DFT results

According to HSE06 ΔSCF on r2SCAN+rVV10 geometries, a surface O atom (bonded to H and Hf, and to Al of the adsorbate; 0.1 Å above the adsorbate-free surface's top heavy atom) beside the adsorbed product of the step O-AlMeCl* + H2O → O-AlCl(OH)* + CH4 (earlier: AlMe2Cl monomer binds at O-H and loses Me as CH4) on hydroxylated m-HfO2(-111) with terminal and bridging OH coverages of 2.3 and 2.3 nm⁻² (adsorbate coverage of 0.76 per nm²) (remark: its lab check passed, but had no case like this; the product may have lower forms) has a core-level O 1s binding energy (from the vacuum level of the adsorbate-free surface, calibrated to one measured line) of 537.71 eV and a core-level O 1s binding-energy shift (relative to the substrate's own line) of 2.52 eV.
At the HSE06 ΔSCF on r2SCAN+rVV10 geometries level, a surface O atom (bonded to Zn, and to Ta of the adsorbate; accepting an H bond from O; 0.6 Å above the adsorbate-free surface's top heavy atom) beside reacted TaCl5 (split into Cl4Ta (on O and Zn) and Cl (on Zn)) on hydroxyl-terminated wurtzite ZnO(0001) with bridging OH at a surface density of 5.6 nm⁻² (adsorbate coverage of 0.92 per nm²) (remark: its lab check passed, but had no case like this; the slab has an unscreened polarization field; the slab's own field lowers the top's lines by roughly 0.2 eV against the substrate's; other products may be lower) shows a core-level O 1s binding energy (from the vacuum level of the adsorbate-free surface, calibrated to one measured line) of 533.62 eV and a core-level O 1s binding-energy shift (relative to the substrate's own line) of 0.50 eV.
According to r2SCAN ΔSCF on r2SCAN+rVV10 geometries, a surface O atom (bonded to Si, and to Sb of the adsorbate; 0.4 Å below the adsorbate-free surface's top heavy atom) beside the adsorbed product of the step O-SbCl2* + H2O → O-SbCl(OH)* + HCl (earlier: SbCl3 binds at O-H and loses Cl as HCl) on (101) surface of α-cristobalite SiO2 with a single-silanol density of 4.9 nm⁻² (adsorbate coverage of 0.61 per nm²) (remark: its lab check passed, but had no case like this; the product may have lower forms; less sure, as electrons probably drifted into a level that the hole pulls down) has a core-level O 1s binding energy (from the vacuum level of the adsorbate-free surface, calibrated to one measured line) of 537.20 eV, a core-level O 1s binding-energy shift (relative to the substrate's own line) of -0.78 eV and a final-state (screening) part of the O 1s shift (relative to the substrate's own line) of -0.62 eV.
At the HSE06 ΔSCF on r2SCAN+rVV10 geometries level, a surface O atom (bonded to Ti, and to Si of the adsorbate; accepting an H bond from O; 0.1 Å above the adsorbate-free surface's top heavy atom) beside the adsorbed product of the step O-H* + SiCl4 → O-SiCl3* + HCl on hydroxyl-covered anatase TiO2(001) with a terminal OH density of 4.7 × 10¹⁴ cm⁻² (adsorbate coverage of 0.78 per nm²) (remark: its lab check passed, but had no case like this; the real surface's full reconstruction is left out; the product may have lower forms) shows a core-level O 1s binding energy (from the vacuum level of the adsorbate-free surface, calibrated to one measured line) of 536.92 eV and a core-level O 1s binding-energy shift (relative to the substrate's own line) of 1.17 eV.
According to HSE06 ΔSCF on r2SCAN+rVV10 geometries, a surface O atom (bonded to 3 Al, and to Hf of the adsorbate; 0.2 Å above the adsorbate-free surface's top heavy atom; one of 2 alike) beside intact adsorbed HfCl4 on Al2O3(1-102) (α phase, clean surface) (adsorbate coverage of 0.82 per nm²) (remark: its lab check passed, but had no case like this) has a core-level O 1s binding energy (from the vacuum level of the adsorbate-free surface, calibrated to one measured line) of 535.64 eV and a core-level O 1s binding-energy shift (relative to the substrate's own line) of -0.26 eV.
At the r2SCAN ΔSCF on r2SCAN+rVV10 geometries level, an O atom (in OS; bonded to S, and to Zr of the surface) of reacted SOCl2 (split into OS (on O and Zr), HCl (with H from the slab, on Zr) and Cl (on Zr)) on hydroxyl-covered monoclinic ZrO2(-111) with a bridging OH density of 4.5 × 10¹⁴ cm⁻² (adsorbate coverage of 0.75 per nm²) (remark: its lab check passed, but had no case like this; other products may be lower) shows a core-level O 1s binding energy (from the vacuum level of the adsorbate-free surface, calibrated to one measured line) of 536.61 eV, a core-level O 1s binding-energy shift (relative to the substrate's own line) of 1.95 eV, an initial-state part of the O 1s shift (relative to the substrate's own line) of 1.11 eV and a final-state (screening) part of the O 1s shift (relative to the substrate's own line) of 0.84 eV.
According to HSE06 ΔSCF on r2SCAN+rVV10 geometries, an O atom (in C2H6AlO; bonded to H and Al, and to La of the surface; accepting 2 H bonds from O) of the adsorbed product of the step O-AlEt2* + H2O → O-AlEt(OH)* + C2H6 (earlier: AlEt3 monomer binds at O-H and loses Et as C2H6) on hydroxylated (0001) surface of hexagonal La2O3 with 10.0 OH groups per nm² (adsorbate coverage of 0.83 per nm²) (remark: its lab check passed, but had no case like this; one of several forms of this termination; the surface is metastable, as it has a lower form; the product may have lower forms; a little less sure, as it converged slowly) has a core-level O 1s binding energy (from the vacuum level of the adsorbate-free surface, calibrated to one measured line) of 535.89 eV.